First-principles data

crystal  space group  functional  result
iridium telluride (IrTe₅)  C2/m  r²SCAN+rVV10  iridium electric field gradient (Vzz) 9.64 ×10²¹ V/m²; EFG asymmetry parameter η at the Ir site 0.84; Ir quadrupolar coupling constant CQ (absolute value) 190 MHz; max. NQR freq. (Ir) 106 MHz
strontium palladium phosphide (Sr₆PdP)  C2/m  r²SCAN+rVV10  phosphorus electric field gradient (Vzz) -0.26 ×10²¹ V/m²; EFG asymmetry parameter η at the P site 0.92
Ca-Pt-Al compound Ca₂Pt₂Al₃  C2/m  DFT-r2SCAN  platinum electric field gradient (Vzz) 22.0 ×10²¹ V/m²; EFG asymmetry parameter η at the Pt site 0.52
Rh-Au-Zn compound RhAu₂Zn  P4/mmm  DFT-r2SCAN  gold electric field gradient (Vzz) 12.2 ×10²¹ V/m²; EFG asymmetry parameter η at the Au site 0.63; Au quadrupolar coupling constant CQ (absolute value) 162 MHz; max. NQR freq. (Au) 85.9 MHz